DFT results

DFT-r2SCAN run on In₂O₃ in the amorphous phase, O atom (bonded to 4 In at 2.13 to 2.21 Å), defect-free, melt-quenched sample 2 (remark: such values missed their lab check; a learned potential made the glass; the sign means little, as η is near 1) finished: quadrupole coupling C_Q of ¹⁷O = -2.12 MHz, field-gradient asymmetry η = 0.92
r2SCAN+rVV10//rev-vdW-DF2 run on *COH → *CO + *H on theta-CuAl₂(001) (Al-terminated) (remark: not checked against measurements) finished: reaction energy (each species adsorbed separately) = -0.06 eV
r2SCAN+rVV10 run on pyridine adsorbed on bare rutile TiO2(110), molecular adsorbate, areal density 0.87 nm⁻² finished: shortest bond from adsorbate N to surface Ti = 2.27 Å
DD-PBE0 on HSE06 geometries run on diamond cubic elemental silicon, C–C complex (Cᵢ–C_Si), charge 0, spin 1, about D2d symmetry, nucleus: Si with 4 Si at 2.35 to 2.36 Å, 7.22 Å from the atom with the most spin, mean of 8 alike (remark: the isotropic part lacks core polarization) finished: isotropic ²⁹Si hyperfine coupling a = -3.55 MHz, axial ²⁹Si hyperfine coupling b (A∥ = a + 2b) = -0.35 MHz
transition-state theory on HSE06-D3(BJ)//r2SCAN+rVV10 run on amorphous Si3N4 with 4.3 NH2 and 4.3 NH per nm², reaction N-H* + Hf(OtBu)4 → N-Hf(OtBu)3* + tBuOH (Hf(OtBu)4 = tetrakis(tert-butoxo)hafnium) at a full inhibitor layer of acetic acid (bound by AcOH + NH2* → C2H3O2* + NH3; 4.3 per nm²), less one molecule per cell,, 1.16 nm² cell, gas at 10 Pa (remark: not checked against measurements; crowded by its periodic images; its edge-sharing tetrahedra may be unusually reactive; one patch of a glass that a learned potential made; the slab has a lower form; with estimated vibrations) finished: log10 of the net rate per site in s⁻¹, ignoring competing reactions (150 °C) = -21.9, log10 of the net rate per site in s⁻¹, ignoring competing reactions (250 °C) = -19.2, log10 of the net rate per site in s⁻¹, ignoring competing reactions (350 °C) = -17.4
r2SCAN on r2SCAN+rVV10 geometries run on SiO₂ (amorphous, 4.1 surface OH per nm²), C atom (in a molecule with no bond to the surface; bonded to 3 F and C) of intact adsorbed CF3COOH, coverage = 0.69/nm2 (remark: one small patch, and a learned potential made the glass; the surface is metastable, as it has a lower form) finished: Bader charge of C (ground state) = 1.93 e, Bader charge of C (with the core hole, counting its charge) = 0.95 e, adsorbate's gain of Bader electrons with the core hole (which overstates the charge transfer) = 0.06
ωB97M-V/SMD//B3LYP-D4 run on Si-Ge bond-breaking step in wet etching of SiGe (modeled by the SiH₃-GeH₃ cluster) by liquid water, direct pathway with no adduct intermediate, in pure water, 3 extra water molecules treated explicitly (remark: this method missed its lab check) finished: Gibbs energy of the reactant complex relative to the separated reactants (25 °C) = 21.3 kJ/mol, Gibbs energy of the first transition state relative to the separated reactants (Si-O forms, Si-Ge breaks and 2 H transfers, 25 °C) = 107.8 kJ/mol, Gibbs energy of the intermediate relative to the separated reactants (with the bond broken and a new group on the center, 25 °C) = 93.0 kJ/mol, Gibbs energy of the product complex relative to the separated reactants (25 °C) = -42.0 kJ/mol
DFT-HSE06 run on amorphous In-Ga-Zn oxide (In:Ga:Zn = 1:3:6), O vacancy (charge +1; the missing O was bonded to 1 Ga and 3 Zn; nearest metals Ga at 1.8 Å, Zn at 1.9 Å, Zn at 2.1 Å, Zn at 2.6 Å and Zn at 3.3 Å) (remark: not checked against measurements; a learned potential made the glass) finished: energy relative to the mean of the two neighbouring charge states (positive if this form is never stable) = 0.85 eV
PBE0-D3(BJ)//ωB97X-D3(BJ) run on gas-phase dissociative ionization e⁻ + BMe2(NH2) → BMe(NH2)⁺ + CH3 + 2 e⁻ (remark: not checked against measurements) finished: thermochemical threshold energy at 0 K = 10.46 eV
DFT-PBEsol run on wurtzite GaN with Sc on 33.3% of the cation sites, (0001) film at +2% biaxial strain, one quasi-random Ga32Sc16N48 cell (remark: not checked against measurements) finished: longitudinal sound speed along c at open circuit = 6.63 km/s
r2SCAN+rVV10 on r2SCAN geometries run on Cu atom inserted into amorphous Ge₂As₃Se₅, 0 charge state, average over supercells (remark: not checked against measurements; a learned potential made the glass; charge or spin leaves the guest in some cells; the guest binds to a flaw of the glass in some cells) finished: barrier to migrate 10 Å from its lowest site = 0.88 eV
RPBE//rev-vdW-DF2 run on reaction Rh(acac)3* → Rh(CH3C(O)CHC(CH2)O)(acac)2* + H* on Si-terminated MnP-type RhSi(011) (axes b < a < c), acac: acetylacetonate (remark: the barrier may be too low, as DFT didn't follow the whole path; the reactant is unbound in this method, so this means little) finished: activation barrier from the adsorbed reactant = 1.00 eV
DFT-r2SCAN run on amorphous gallium-zinc oxide (1:2 Ga:Zn), O atom (bonded to 3 Ga and 1 Zn; to 3 Ga without the defect; 2.80 Å from the defect) at interstitial H (charge -1; as H on metal; nearest metals Ga at 1.6 Å, Zn at 1.8 Å, Zn at 2.8 Å, Ga at 2.9 Å and Ga at 2.9 Å) (remark: not checked against measurements; a learned potential made the glass; usually not the lowest form at this charge; without the cell's charged background, about 0.2 eV higher per unit of positive charge; with the core hole its sign may differ) finished: initial-state O 1s binding-energy shift (relative to its element's mean in the defect-free film) = 0.22 eV, initial-state O 1s binding-energy shift (relative to the same atom without the defect) = -0.36 eV
r2SCAN+rVV10 run on alpha-As2Te3 (C2/m), Mo on As's site, on the 4i site with 6 Te neighbours at a mean 2.87 Å (remark: this charge state isn't settled) finished: distance from the Mo atom to its nearest neighbour, Te (charge +1) = 2.75 Å, displacement of the Mo atom from the lattice site (charge +1) = 0.16 Å, distance from the Mo atom to its nearest neighbour, As (charge -1) = 2.66 Å, displacement of the Mo atom from the lattice site (charge -1) = 0.58 Å, distance from the Mo atom to its nearest neighbour, As (charge -2) = 2.61 Å, displacement of the Mo atom from the lattice site (charge -2) = 0.65 Å
DFT-r2SCAN run on amorphous InGaZnO4 of low density (5.53 g/cm³), Zn atom (bonded to 4 O at 1.91 to 2.03 Å) (the higher in coupling of 2 such), defect-free, quenched sample 1 (remark: such values missed their lab check; a learned potential made the glass) finished: quadrupole coupling C_Q of ⁶⁷Zn = -14.0 MHz, field-gradient asymmetry η = 0.89
r2SCAN+rVV10//rev-vdW-DF2 run on Ta((CH3)3CN)(CH3NCH2)(N(CH3)2)2 adsorbed on Si-terminated TaSi2(10-12) (remark: the same calculation in rev-vdW-DF2 missed its lab check) finished: formation energy (against Ta(s), CH4(g), NH3(g) and H2(g)) = 6.50 eV
DFT-PBEsol run on ZrO₂:Sc (Pca2₁, 6.25% cation-site substitution, 1.56% of O sites vacant for charge balance), Zr₃₀Sc₂O₆₃ SQS (one configuration), (111) film, in-plane strain -1% biaxial, single domain, long axis labelled 1, polarization axis labelled 3 with its sense taken from the fluorite parent (remark: not checked against measurements) finished: elastic constant C11 = 375 GPa, elastic constant C22 = 373 GPa, elastic constant C33 = 370 GPa, elastic constant C23 = 131 GPa, elastic constant C13 = 123 GPa, elastic constant C12 = 159 GPa
DFT-PBEsol run on monoclinic (P21/c) HfO2 with C on 3.12% of the cation sites, stress-free, one quasi-random Hf31CO64 cell (remark: not checked against measurements) finished: theoretical band gap (counting any defect levels) = 3.90 eV
vdW-DF2 run on O₃ adsorbed on the clean Al(111) surface, coverage 0.91 per nm², reacted: split into 3 × O (on Al), 2 O-O bonds opened (remark: the same calculation in r2SCAN+rVV10 missed its lab check; other products may be lower) finished: reactive adsorption energy from the gas (negative if exothermic) = -16.22 eV
DFT (LDA) run on antipolar o-Hf₀.₅Zr₀.₅O₂ (Pbca) with 6.25% Y cation substitution compensated by 1.56% vacancies on the O sublattice, in-plane lattice fixed to the polar phase's (001) plane at 0% biaxial strain, most stable orientation of this phase, one Hf₁₅Zr₁₅Y₂O₆₃ special quasirandom structure (remark: not checked against measurements) finished: energy relative to the polar Pca21 film = -10.3 meV per formula unit
DFT-PBEsol run on Co segregant at the N-terminated Cu(111)/TiN(111) coincidence interface, 1 solute per 0.66 nm², 4:3 surface unit cell match, twist angle 30°, TiN strain -2.4% and -2.4% (remark: the same calculation in r2SCAN missed its lab check; an idealized interface, with no sites tried inside the TiN) finished: Rice-Wang change in the work of separation per solute atom (negative if embrittling) (solute on the Cu fracture surface) = 0.39 eV
scalar-relativistic MP2 run on neutral P atom interacting with a neutral Tc atom in vacuum, lowest-energy state found, with respect to the isolated atoms (remark: not checked against measurements) finished: interaction energy (0.2 Å apart) = 11601.2 eV, interaction energy (0.25 Å apart) = 7103.1 eV, interaction energy (0.3 Å apart) = 4661.5 eV, interaction energy (0.35 Å apart) = 3245.9 eV, interaction energy (0.4 Å apart) = 2318.3 eV, interaction energy (0.45 Å apart) = 1653.7 eV
DFT-r2SCAN run on amorphous InGaZnO_x (In/Ga/Zn molar ratio 10/1/1), O atom (bonded to 3 In and 1 Zn at 2.13 to 2.28 Å), defect-free, melt-quenched sample 2 (remark: such values missed their lab check; a learned potential made the glass) finished: quadrupole coupling C_Q of ¹⁷O = 4.42 MHz, field-gradient asymmetry η = 0.50
r2SCAN-D4//ωB97X-D3(BJ) run on dissociative electron attachment to gas-phase RuCl₂Br yielding RuCl₂⁻ + Br (remark: not checked against measurements) finished: thermochemical threshold energy at 0 K = -0.13 eV